{"formula": "dysprosium ruthenate", "sg": "Fd-3m, cubic", "xc": "DFT (r2SCAN)", "bulk modulus [GPa]": 213}
{"formula": "Co47BeSi23B", "sg": "Pm", "xc": "DFT (r2SCAN)", "bulk modulus [GPa]": 231}
{"formula": "Hf2Fe3Si", "sg": "P6_3/mmc, hexagonal", "xc": "DFT (PBEsol)", "bulk modulus [GPa]": 198}
{"formula": "Rh2Ir3", "sg": "I4/mmm, tetragonal", "xc": "DFT (r2SCAN)", "bulk modulus [GPa]": 340}
{"formula": "RuIr2", "sg": "P-3m1, trigonal", "xc": "DFT (r2SCAN)", "bulk modulus [GPa]": 365}
{"formula": "strontium dioxide", "sg": "C2/c, monoclinic", "xc": "DFT (r2SCAN)", "bulk modulus [GPa]": 77}
{"formula": "WB6O12", "sg": "R-3, rhombohedral", "xc": "DFT (r2SCAN)", "bulk modulus [GPa]": 48}
{"formula": "PbSbF7", "sg": "P-1, triclinic", "xc": "DFT (r2SCAN)", "bulk modulus [GPa]": 28}
{"formula": "Mn3Nb8O16", "sg": "Cm, monoclinic", "xc": "DFT (r2SCAN)", "bulk modulus [GPa]": 142}
{"formula": "Ti11MoSn6", "sg": "P-31m, trigonal", "xc": "DFT (r2SCAN)", "bulk modulus [GPa]": 119}
{"formula": "MgTa2N4", "sg": "R-3, rhombohedral", "xc": "DFT (r2SCAN)", "bulk modulus [GPa]": 124}
{"formula": "Sc4Fe3Co", "sg": "P4/nmm, tetragonal", "xc": "DFT (r2SCAN)", "bulk modulus [GPa]": 83}